When the reaction of WCl6 gas with 3 Al(CH3)3 gas to form solid tungsten, 3 Al(CH3)Cl2(g) and 3 C2H6(g) is calculated with ωB97M-V with measured sublimation enthalpies (remark: this method missed its lab check), the reaction enthalpy at 298 K is -8.65 eV.
When Pt(CH3)2(CO)2(g) + 7 H2O2(g) → Pt(s) + 2 CO2(g) + 2 CO(g) + 10 H2O(g) is calculated with CCSD(T) with measured sublimation enthalpies, the reaction enthalpy at 298 K is -23.35 eV.
We ran ωB97M(2) with measured sublimation enthalpies and rev-vdW-DF2's formation energy of the solid on the reaction MoCl5(g) + 9/2 SiH3N(CH3)2(g) → MoSi2(s) + 9/2 CH3NCH2(g) + 5/2 SiCl2(g) + 9 H2(g) (remark: the same calculation in ωB97M-V missed its lab check) and found that its reaction enthalpy at 298 K is 3.84 eV.
When the reaction ScI3(g) + 5/2 SiH2Cl2(g) → ScSi(s) + 3/2 SiI2(g) + 5 HCl(g) is calculated with ωB97M-V with measured sublimation enthalpies and rev-vdW-DF2's formation energy of the solid (remark: this method missed its lab check), the reaction enthalpy at 298 K is 6.00 eV.
We ran ωB97M-V with measured sublimation enthalpies on the reaction Ni(iPr-dad)2(g) + 19 O2(g) → Ni(s) + 12 CO2(g) + 4 HCN(g) + 14 H2O(g) (iPr-dad: 1,4-diisopropyl-1,4-diazabutadiene) (remark: this method missed its lab check) and found that its reaction enthalpy at 298 K is -76.63 eV.
When the reaction Cu(hfac)(cod)(g) + 11/4 O2(g) → Cu(s) + cod(g) + 5/4 CF4(g) + 15/4 CO2(g) + HF(g) (cod: 1,5-cyclooctadiene, hfac: hexafluoroacetylacetonate) is calculated with ωB97M-V with measured sublimation enthalpies (remark: this method missed its lab check), the reaction enthalpy at 298 K is -13.13 eV.
When the reaction Ru(CH2CHCHCH2)(PhEt)(g) + 6 N2H4(g) → Ru(s) + 12 HCN(g) + 14 H2(g) (PhEt: ethylbenzene) is calculated with CCSD(T) with measured sublimation enthalpies, the reaction enthalpy at 298 K is 8.22 eV.
When the reaction TiI4(g) + 1/2 Si2Cl6(g) + 7/2 H2(g) → TiSi(s) + 3 HCl(g) + 4 HI(g) is calculated with ωB97M-V with measured sublimation enthalpies and rev-vdW-DF2's formation energy of the solid (remark: this method missed its lab check), the reaction enthalpy at 298 K is 3.67 eV.